Simulation summary

crystal	system	theory	remark	quadrupole coupling C_Q of ¹⁷O [MHz]
amorphous indium-gallium oxide (1:2 In:Ga)	O atom (bonded to 1 In and 2 Ga at 1.83 to 2.18 Å) (the lower in coupling of 2 such), no defects, quench #8	LAK on r2SCAN geometries	such values missed their lab check; a learned potential made the glass	3.88
amorphous In-Ga-Zn oxide (In:Ga:Zn = 3:2:1)	O atom (bonded to 2 Ga and 1 Zn; 2.62 Å from the defect) at an O vacancy with one H 3.5 Å away (charge -1; as H on metal; the missing O was bonded to 1 Ga and 3 Zn; the metals nearest to the vacant site are Zn at 1.5 Å, Ga at 1.7 Å, Zn at 2.0 Å, In at 3.3 Å and Ga at 3.5 Å)	LAK on r2SCAN geometries	such values missed their lab check; a learned potential made the glass; metals trap two of the electrons, and in HSE06 such forms are almost never as stable as charge +1	4.33
amorphous 2:1:3 indium-gallium-zinc oxide	O atom (bonded to 1 In, 1 Ga and 1 Zn at 1.93 to 2.13 Å), no defects, quench #3	LAK on r2SCAN geometries	such values missed their lab check; a learned potential made the glass	-2.72
amorphous indium-gallium oxide (2:1 In:Ga)	O atom (bonded to 3 In; 2.90 Å from the defect) at an O vacancy holding one H (charge +1; as H on metal; the missing O was bonded to 2 In and 1 Ga; nearest metals Ga at 1.9 Å, In at 2.3 Å, In at 2.6 Å, In at 3.2 Å and In at 3.4 Å)	HSE06 on r2SCAN geometries	such values missed their lab check; a learned potential made the glass	4.43